According to LAK ΔSCF on r2SCAN geometries, a Ti atom (bonded to 1 H at 1.77 Å and 6 N at 2.11 to 2.17 Å; bonded to the added H; 2.1 Å into the electrode from the electrode's outer plane) at interstitial H (3.2 Å into the electrode from the electrode's outer plane) in a stack of TiN(001)/a-HfO2/TiN(001) MIM structure (remark: atoms' shifts narrowly missed their lab check; one small model of the interface; the stack has a lower, rebuilt form) has a Fermi-level-referenced Ti 2p3/2 binding energy (calibrated with one measured line) of 454.87 eV and a Ti 2p core-level shift (CLS) referenced to the mean binding energy within the electrode in the absence of the defect of -0.18 eV. At the LAK on r2SCAN geometries level, an O atom (bonded to 1 In, 1 Ga and 2 Zn; 2.73 Å from the defect) at an O vacancy with one H 3.9 Å away (charge -1; as H on metal; the missing O was bonded to 1 In, 2 Ga and 1 Zn; the metals nearest to the vacant site are Ga at 1.8 Å, In at 2.0 Å, In at 2.2 Å, Zn at 2.5 Å and In at 3.2 Å) in amorphous InGaZnO_x (In/Ga/Zn molar ratio 1/2/1) (remark: such values missed their lab check; a learned potential made the glass; the structure isn't a minimum in HSE06; metals trap two of the electrons, and in HSE06 such forms are almost never as stable as charge +1) shows a ¹⁷O C_Q of -2.17 MHz. At the HSE06 ΔSCF on r2SCAN+rVV10 geometries level, an S atom (bonded to C, and to Hf of the surface) of intact adsorbed COS on hydroxylated monoclinic HfO2(-111), with 2.3 terminal OH and 2.3 bridging OH per nm² (coverage 0.76 per nm²) (remark: not checked against measurements; at best metastable, as a reacted form is lower) shows a S 2p3/2 XPS chemical shift referenced to the S atom bonded to C in the free COS molecule of -3.42 eV. According to r²SCAN, an In atom (neighbours O at 2.12, 2.43 and 2.45 Å; H at 1.76 Å; nearest metal Zn at 3.09 Å; 1.69 Å from the defect) with the most spin in its sphere at an O vacancy with one H 2.7 Å away (charge 0; as H on metal; the missing O was bonded to 2 In and 1 Zn; the metals nearest to the vacant site are In at 1.7 Å, Zn at 2.1 Å, In at 2.2 Å, In at 3.1 Å and Zn at 3.7 Å) in non-crystalline In-Zn oxide of metal composition In:Zn = 1:1 (remark: not checked against measurements; a learned potential made the glass; this method's Ga and In couplings were 30 to 70% too small in two measured radicals; the isotropic part lacks core polarization; this form is never the stable one in HSE06) has an isotropic hyperfine interaction with the indium-115 nucleus of 2146 MHz, a principal value of A(¹¹⁵In) with the smallest magnitude of 2015 MHz, a second-strongest principal hyperfine coupling to the indium-115 nucleus of 2020 MHz and a principal value of A(¹¹⁵In) with the largest magnitude of 2402 MHz.